Calculated properties

## In2AlAsSb2 (space group Cm), on the lattice of In2AlPSb2
PBEsol results
average nearest-neighbor distance: 2.563 angstrom
⟨d⟩ from the As site to its 4 NNs: 2.576 angstrom

## MoGeSi (space group Cmcm, orthorhombic), +2% biaxial strain in (010), no Poisson relaxation
PBE results
average nearest-neighbor distance: 2.651 angstrom
minimum distance from Mo to its nearest neighbors: 2.686 angstrom
maximum distance from Mo to its first-shell neighbors: 2.754 angstrom

## MnPSe$_{3}$ (space group R-3, rhombohedral), +3% shear, axes [11-20] and [1-100]
rev-vdW-DF2 results
average nearest-neighbor distance: 2.313 angstrom
minimum distance from P to its nearest neighbors: 2.219 angstrom
maximum distance from P to its first-shell neighbors: 2.237 angstrom

## W$_{5}$MoN$_{6}$ (space group Pmm2, orthorhombic), +0.75% shear, axes [010] and [001]
PBE results
average nearest-neighbor distance: 2.168 angstrom
minimum distance from Mo to its nearest neighbors: 2.226 angstrom
maximum distance from Mo to its first-shell neighbors: 2.358 angstrom

## K$_{2}$InAs (space group P6$_{3}$/mmc, hexagonal), with the lattice vectors of K$_{2}$NaAs
PBEsol results
average nearest-neighbor distance: 3.241 angstrom
⟨d⟩ from the In site to its 3 NNs: 3.064 angstrom

## Li$_{4}$CaN$_{2}$ (space group I4$_{1}$/amd, tetragonal), +2.4% biaxial strain in (001), no Poisson relaxation
PBEsol results
average nearest-neighbor distance: 2.045 angstrom
minimum distance from Li to its nearest neighbors: 1.914 angstrom
maximum distance from Li to its first-shell neighbors: 2.183 angstrom

## cubic RbZnF$_{3}$, +2% biaxial strain in (110), no Poisson relaxation
PBEsol results
average nearest-neighbor distance: 2.243 angstrom
minimum distance from F to its nearest neighbors: 2.073 angstrom
maximum distance from F to its first-shell neighbors: 2.093 angstrom

## CaPbHf$_{2}$O$_{6}$ (space group P4/mmm, tetragonal), with the lattice vectors of CaPbTi$_{2}$O$_{6}$
PBE results
average nearest-neighbor distance: 2.115 angstrom
⟨d⟩ from the Hf site to its 6 NNs: 1.965 angstrom